r2SCAN predicts that NaAlP2S6 (Fdd2, #43) has a main Raman peak position of 392 cm⁻¹, a strongest Raman peak area as % of total spectral area of 33, a scattering efficiency per unit path length and solid angle of the strongest Raman peak of 610 ×10⁻⁹ per cm per sr, a total Raman scattering efficiency of 1800 ×10⁻⁹ per cm per sr and a directionally averaged high-frequency permittivity of 4.25.
r²SCAN+rVV10 and r²SCAN gives AsS5F (P1, #1) a main Raman peak position of 369 cm⁻¹, a strongest Raman peak area as % of total spectral area of 13, a scattering efficiency per unit path length and solid angle of the strongest Raman peak of 750 ×10⁻⁹ per cm per sr, a total Raman scattering efficiency of 6000 ×10⁻⁹ per cm per sr and a directionally averaged high-frequency permittivity of 5.39.
r2SCAN predicts that CaTi2SnO6 (Amm2, #38) has a main Raman peak position of 301 cm⁻¹, a strongest Raman peak area as % of total spectral area of 11, a scattering efficiency per unit path length and solid angle of the strongest Raman peak of 230 ×10⁻⁹ per cm per sr, a total Raman scattering efficiency of 2000 ×10⁻⁹ per cm per sr and a directionally averaged high-frequency permittivity of 5.07.
r²SCAN+rVV10 and r²SCAN predicts that Sr3GeS4 (Pmn21) has a main Raman peak position of 271 cm⁻¹, a strongest Raman peak area as % of total spectral area of 21, a scattering efficiency per unit path length and solid angle of the strongest Raman peak of 700 ×10⁻⁹ per cm per sr, a total Raman scattering efficiency of 3300 ×10⁻⁹ per cm per sr and a directionally averaged high-frequency permittivity of 5.21.
r²SCAN+rVV10 and r²SCAN predicts that rhombohedral CsGeBr3 (R3m, #160) has a main Raman peak position of 131 cm⁻¹, a strongest Raman peak area as % of total spectral area of 73, a scattering efficiency per unit path length and solid angle of the strongest Raman peak of 36000 ×10⁻⁹ per cm per sr, a total Raman scattering efficiency of 49000 ×10⁻⁹ per cm per sr and a directionally averaged high-frequency permittivity of 5.07.
r2SCAN gives yavapaiite-type BaGe(PO4)2 a main Raman peak position of 388 cm⁻¹, a strongest Raman peak area as % of total spectral area of 43, a scattering efficiency per unit path length and solid angle of the strongest Raman peak of 76 ×10⁻⁹ per cm per sr, a total Raman scattering efficiency of 180 ×10⁻⁹ per cm per sr and a directionally averaged high-frequency permittivity of 2.82.
r²SCAN+rVV10 and r²SCAN predicts that NaSrAs (P-62m, #189) has a main Raman peak position of 90 cm⁻¹, a strongest Raman peak area as % of total spectral area of 39, a scattering efficiency per unit path length and solid angle of the strongest Raman peak of 680 ×10⁻⁹ per cm per sr, a total Raman scattering efficiency of 1700 ×10⁻⁹ per cm per sr and a directionally averaged high-frequency permittivity of 7.28.
r²SCAN+rVV10 and r²SCAN gives santite (KB5O6(OH)4·2H2O) a main Raman peak position of 2995 cm⁻¹, a strongest Raman peak area as % of total spectral area of 20, a scattering efficiency per unit path length and solid angle of the strongest Raman peak of 36 ×10⁻⁹ per cm per sr, a total Raman scattering efficiency of 180 ×10⁻⁹ per cm per sr and a directionally averaged high-frequency permittivity of 2.15.
r²SCAN+rVV10 and r²SCAN gives TlNbOBr4 (C2, #5) a main Raman peak position of 694 cm⁻¹, a strongest Raman peak area as % of total spectral area of 23, a scattering efficiency per unit path length and solid angle of the strongest Raman peak of 2100 ×10⁻⁹ per cm per sr, a total Raman scattering efficiency of 9100 ×10⁻⁹ per cm per sr and a directionally averaged high-frequency permittivity of 5.22.
r2SCAN gives Cu2MgSiS4 (I-42m, #121) a main Raman peak position of 283 cm⁻¹, a strongest Raman peak area as % of total spectral area of 47, a scattering efficiency per unit path length and solid angle of the strongest Raman peak of 1600 ×10⁻⁹ per cm per sr, a total Raman scattering efficiency of 3500 ×10⁻⁹ per cm per sr and a directionally averaged high-frequency permittivity of 6.06.
r2SCAN gives La2AlN3 (C2/c) a main Raman peak position of 231 cm⁻¹, a strongest Raman peak area as % of total spectral area of 21, a scattering efficiency per unit path length and solid angle of the strongest Raman peak of 490 ×10⁻⁹ per cm per sr, a total Raman scattering efficiency of 2400 ×10⁻⁹ per cm per sr and a directionally averaged high-frequency permittivity of 7.31.
r2SCAN predicts that ZnBeO2 (I-42d, #122) has a main Raman peak position of 570 cm⁻¹, a strongest Raman peak area as % of total spectral area of 71, a scattering efficiency per unit path length and solid angle of the strongest Raman peak of 75 ×10⁻⁹ per cm per sr, a total Raman scattering efficiency of 110 ×10⁻⁹ per cm per sr and a directionally averaged high-frequency permittivity of 3.57.
r2SCAN predicts that MgZnS2 (Pna21) has a main Raman peak position of 116 cm⁻¹, a strongest Raman peak area as % of total spectral area of 19, a scattering efficiency per unit path length and solid angle of the strongest Raman peak of 8.3 ×10⁻⁹ per cm per sr, a total Raman scattering efficiency of 44 ×10⁻⁹ per cm per sr and a directionally averaged high-frequency permittivity of 4.49.
r2SCAN gives Mg2CdO3 (Cc) a main Raman peak position of 441 cm⁻¹, a strongest Raman peak area as % of total spectral area of 14, a scattering efficiency per unit path length and solid angle of the strongest Raman peak of 20 ×10⁻⁹ per cm per sr, a total Raman scattering efficiency of 140 ×10⁻⁹ per cm per sr and a directionally averaged high-frequency permittivity of 3.50.
r2SCAN gives Ca5(PO4)3F (P63/m, #176) a main Raman peak position of 958 cm⁻¹, a strongest Raman peak area as % of total spectral area of 41, a scattering efficiency per unit path length and solid angle of the strongest Raman peak of 49 ×10⁻⁹ per cm per sr, a total Raman scattering efficiency of 120 ×10⁻⁹ per cm per sr and a directionally averaged high-frequency permittivity of 2.76. Experimentally, it has an electronic permittivity of 2.67 (apatite, along c).
r2SCAN predicts that MgPdPt2O6 (Cmmm, #65) has a main Raman peak position of 724 cm⁻¹, a strongest Raman peak area as % of total spectral area of 25, a scattering efficiency per unit path length and solid angle of the strongest Raman peak of 1300 ×10⁻⁹ per cm per sr, a total Raman scattering efficiency of 5200 ×10⁻⁹ per cm per sr and a directionally averaged high-frequency permittivity of 8.58.